Simulation summary

When lithium nitridoferrate(II) in P-1 (at 300 K) is calculated with r2SCAN, the frequency below which phonons contribute 50% of κL is 70 cm⁻¹ and the frequency below which phonons contribute 90% of κL is 171 cm⁻¹.